{"compound": "cubic YSn3", "method": "isotropic Eliashberg theory in r2SCAN", "superconducting temperature by isotropic Eliashberg theory in r2SCAN [K]": 7.5}
{"compound": "NiGaGe (3 3 1)", "space_group": "F-43m, #216", "system": "ISPIN = 1", "method": "DFT-r2SCAN", "surface energy [J/m²]": 1.22}
{"compound": "Sr3GeO5", "space_group": "P4/ncc", "method": "r2SCAN0", "calculated least direct gap [eV]": 5.85, "density [g/cm³]": 5.01, "energy above competing phases [meV/atom]": 6}
{"compound": "Cr5B2P", "space_group": "I4/mcm", "system": "(112) surface", "method": "DFT-r2SCAN", "surface energy [J/m²]": 2.69}
{"compound": "Y3SbO7", "space_group": "Cmcm, #63", "method": "DFT-r2SCAN", "shear modulus [GPa]": 96, "Young's modulus [GPa]": 242}
{"compound": "AlSiCN", "space_group": "Pmn21, #31", "method": "DFT-r2SCAN", "density [g/cm³]": 3.24, "energy above competing phases [meV/atom]": 54, "cohesive energy [eV/atom]": 6.08}
{"compound": "Cu2HgGeSeS3", "space_group": "Cm", "system": "(001) surface", "method": "DFT-r2SCAN", "surface energy [J/m²]": 0.35}
{"compound": "quadruple perovskite NdCu3Fe4O12", "method": "r2SCAN+U+rVV10", "formation energy [eV per atom]": -1.58}
{"compound": "La4Rh3Au", "space_group": "Pmm2, #25", "method": "DFT-r2SCAN", "formation energy [eV per atom]": -0.80}
{"compound": "Sc5S7", "space_group": "C2/m", "method": "r2SCAN+rVV10", "mean ε2 of the transitions between bands from 800 to 2500 nm": 4.4, "mean absorption of a small sphere in water from 700 to 1350 nm [μm² per μm³]": 6.6, "mean absorption of a small sphere in water from 400 to 700 nm [μm² per μm³]": 2.3}
{"compound": "Al2Si4O10(O2)", "space_group": "P-1, #2", "method": "r2SCAN+rVV10", "calculated least direct gap [eV]": 3.89}
{"compound": "brizziite (sodium antimonate)", "system": "temperature: 300, mass of: Sb, mass: 23.0", "method": "Boltzmann equation in r2SCAN, with Sb's mass set to 23", "share of the lattice thermal conductivity that is tunnelling between modes at 300 K by the Boltzmann equation in r2SCAN, with one element's mass changed [%]": 3.68, "share of the heat-carrying phonons' scattering that is by four-phonon collisions at 300 K by the Boltzmann equation in r2SCAN, with one element's mass changed [%]": 8.5, "free path beyond which half of the heat is carried at 300 K by the Boltzmann equation in r2SCAN, with one element's mass changed [nm]": 24.5, "lattice thermal conductivity along a at 300 K by the Boltzmann equation in r2SCAN, with one element's mass changed [W/(m K)]": 11.98, "lattice thermal conductivity along b at 300 K by the Boltzmann equation in r2SCAN, with one element's mass changed [W/(m K)]": 11.98, "lattice thermal conductivity along c at 300 K by the Boltzmann equation in r2SCAN, with one element's mass changed [W/(m K)]": 3.82}